tetragonal CsNa8B21O36 [No. 82], magnesium atom occupying a sodium lattice site, Wyckoff position 8g (0.1, 0.39, 0.95) by r2SCAN with HSE06 band edges (remark: further charges may be stable) → PL FWHM (300 K, hole capture, initial charge 0) 1.24 eV
monoclinic rubidium strontium thorium sulfide Rb2SrThS4 [No. 10], antisite strontium on the rubidium sublattice, reduced coordinates (0.5, 0.5, 0), position 1e by r2SCAN+rVV10 with HSE06 band edges (remark: further charges may be stable) → no-phonon line energy for hole trapping by the defect in charge state 0 2.94 eV, Franck-Condon shift dFC for capture of a hole by a center of charge 0 0.43 eV, mean phonon energy ħω for hole capture at q = 0 27 meV, lower bound on the HR factor for hole capture at charge 0 16.0, classical hole capture barrier (q = 0) 3.63 eV, emission maximum assuming radiative hole capture by a center of charge 0 2.51 eV
rhombohedral intermetallic SrRh [No. 166] by r2SCAN+rVV10 → magnetic moment per atom 0.00 μB/atom
In2Se3 [Imm2], interstitial In by DD-RSH-CAM → (+3/+1) defect level above the top of the valence band 1.19 eV, (+3/+1) defect level below the bottom of the conduction band 0.26 eV
Ge4SeS3 [P-1], (001) surface, ending in 2 Ge over SeS, from the bulk band edges by HSE06 hybrid DFT → VBM depth below vacuum 5.07 eV
orthorhombic intermetallic Hf3Mn2Ga6 [No. 59], (001)-oriented surface, terminated by Ga over Ga and 4 Mn and, on the other side, terminated by Hf over 2 Ga and 2 Hf by r2SCAN meta-GGA → surface energy γ̄ (mean of top and bottom surfaces) 1.63 J/m2, mean direction-averaged surface stress (tensile positive) 0.8 N/m
hexagonal intermetallic Zr5Al3 [No. 193], (10-11)-oriented surface, terminated by Zr over Al by r2SCAN meta-GGA → outward relaxation of surface Zr atoms relative to the slab center -0.43 Å
rhombohedral ordered Hf0.75Zr0.25S2 [No. 166], aluminum atom occupying a zirconium lattice site by HSE06 hybrid DFT → (+1/-1) defect level above the top of the valence band 0.33 eV, (+1/-1) defect level below the bottom of the conduction band 1.37 eV
tetragonal CuAl3As2Se2 [No. 115], antisite aluminum on the copper sublattice by r2SCAN with HSE06 band edges (remark: further charges may be stable) → PL FWHM (300 K, hole capture, initial charge 0) 0.39 eV
monoclinic intermetallic Gd5Ir2 [No. 15], (110)-oriented surface, terminated by Gd over Ir by r2SCAN meta-GGA → atom-projected moment m of the Gd atoms closest to the surface 7.21 μ_B
CsAgO [I4/mmm] by r2SCAN+rVV10 with HSE06 band edges (remark: only lower bounds) → p-type pinning level above the valence band edge -0.06 eV, depth of the n-type pinning level below EC 0.15 eV
cubic Ag3Sn2Si3P6 [No. 217], germanium atom occupying a phosphorus lattice site, defect formation energy minimized over growth conditions by r2SCAN with HSE06 band edges → formation energy (charge 0, Fermi level at VBM) 0.15 eV, formation energy (charge -1, Fermi level at VBM) 0.18 eV
C15 EuAl2, (110)-oriented surface, terminated by Al over EuAl and, on the other side, terminated by EuAl over Al by r2SCAN meta-GGA → surface energy γ̄ (mean of top and bottom surfaces) 1.22 J/m2, mean direction-averaged surface stress (tensile positive) 0.4 N/m
orthorhombic strontium calcium silicide SrCaSi [No. 62], strontium vacancy by HSE06 hybrid DFT (remark: further charges may be stable) → (+2/-2) defect level above the top of the valence band 0.13 eV, (+2/-2) defect level below the bottom of the conduction band 0.73 eV
diamond-cubic germanium, pair made of a substitutional boron atom and a lithium interstitial defect by HSE06 hybrid DFT → binding energy of the complex (> 0 is attractive) for EF at the VBM 0.31 eV, binding energy of the complex (> 0 is attractive) for EF at midgap 0.31 eV, binding energy of the complex (> 0 is attractive) for EF at the CBM 0.31 eV, binding energy of the complex (> 0 is attractive) for neutral defects 1.06 eV
BaSrTi2O6 [I4mm], (110) surface, ending in BaSrO2 over Ti2O4 and, on the other side, ending in Ti2O4 over BaSrO2 by r2SCAN meta-GGA → surface energy γ̄ (mean of top and bottom surfaces) 1.16 J/m2, ESS − EV (filled surface states) 0.87 eV, mean direction-averaged surface stress (tensile positive) 1.9 N/m
rhombohedral palladium chromium oxide PdCrO2 [No. 166], neutral oxygen vacancy, oxygen chemical potential at its upper limit by r2SCAN+U → unrelaxed defect formation energy 5.04 eV, change in total magnetic moment 0.0 μ_B
orthorhombic scandium chromium iridium oxide Sc2CrIrO8 [No. 65], (001)-oriented surface, terminated by half a plane of CrO2 over ScO2 by r2SCAN meta-GGA → electron work function 5.57 eV
Sr2Ca(BO3)2 [C2/m], (20-1) surface, ending in O over B, from the bulk band edges by r2SCAN meta-GGA → VBM depth below vacuum 5.82 eV
ABW-type RbAlSiO4, antisite aluminum on the silicon sublattice by HSE06 hybrid DFT (remark: further charges may be stable) → (0/-1) defect level above the top of the valence band 1.36 eV, (0/-1) defect level below the bottom of the conduction band 4.89 eV
Ga5As3S3 [Pmm2], C on As's site, site 1c at 0.5 0 0.26, in the growth that favours it most by r2SCAN with HSE06 band edges → defect formation enthalpy with the Fermi energy at midgap 1.60 eV
cubic ordered Mg0.75Zn0.25O [No. 221], chlorine atom occupying an oxygen lattice site, 3d (0.5, 0, 0), growth limit minimizing the defect's ΔHf by r2SCAN with HSE06 band edges → formation energy (charge +1, Fermi level at VBM) 0.52 eV, formation energy (charge 0, Fermi level at VBM) 4.69 eV
monoclinic zirconium oxide [No. 14], oxygen–zirconium divacancy by HSE06 hybrid DFT (remark: the host may rearrange around v_O–v_Zr(0); the host may rearrange around v_Zr(-2); v_Zr can rearrange into a lower defect) → binding energy of the complex (> 0 is attractive) for V_{O}^+2 + V_{Zr}^-2 → (V_{O}-V_{Zr})^0 2.36 eV
alpha-Al2O3 [R-3c], C on Al's site next to Ga on Al's site by HSE06 hybrid DFT (remark: C_Al–Ga_Al(-4) has rearranged away from the named sites; the host may rearrange around C_Al–Ga_Al(-4); C_Al–Ga_Al(-4) may not be converged) → net magnetic moment of the defect with charge -4 1 μ_B
rhombohedral Al2(CN2)3 [No. 167], sulfur atom occupying a nitrogen lattice site by r2SCAN with HSE06 band edges → no-phonon line energy for hole trapping by the defect in charge state -1 2.49 eV, Franck-Condon shift dFC for capture of a hole by a center of charge -1 1.44 eV, mean phonon energy ħω for hole capture at q = -1 51 meV, lower bound on the HR factor for hole capture at charge -1 28.3, classical hole capture barrier (q = -1) 0.19 eV, emission maximum assuming radiative hole capture by a center of charge -1 1.05 eV
B2 HfRh, single copper impurity atom by r2SCAN meta-GGA (remark: it replaces Rh) → heat of solution ΔH_sol at the solubility limit 0.05 eV, solute relaxation volume -0.7 Å³ per solute atom
AgInGeTe4 [I-4], Ag on In's site, in the growth that favours it most by r2SCAN+rVV10 with HSE06 band edges (remark: further charges may be stable) → defect formation enthalpy with the Fermi energy at midgap 0.44 eV
tetragonal strontium tin sulfide Sr3SnS4 [No. 139], (101)-oriented surface, terminated by half a plane of SnS over SrS by r2SCAN+rVV10 → surface energy γ̄ (mean of top and bottom surfaces) 0.61 J/m2, mean direction-averaged surface stress (tensile positive) -0.1 N/m
tetragonal yttrium manganese silicide YMnSi [No. 129], (102)-oriented surface, terminated by Si over Y and Mn by r2SCAN meta-GGA → electron work function 3.79 eV
BaV2O6 [C2/m], (010) surface, ending in BaV2O6 over BaV2O6, from the bulk band edges by HSE06 hybrid DFT → electron affinity (EA) 3.24 eV
ZrSiO4 [I41/amd], Al on Si's site next to N on O's site by HSE06 hybrid DFT (remark: Al_Si–N_O(+6) has rearranged away from the named sites; Al_Si–N_O(+6) may not be converged; N_O(+5) can rearrange into a lower defect; N_O(+5) may not be converged; the host may rearrange around N_O(+5)) → binding energy of the complex (> 0 is attractive) for EF at the VBM 5.52 eV
Ag3VSe3S [R3m], F on S's site by r2SCAN+rVV10 with HSE06 band edges → unpaired electron count at charge +1 0.00, unpaired electron count at charge 0 1, unpaired electron count at charge -1 0.00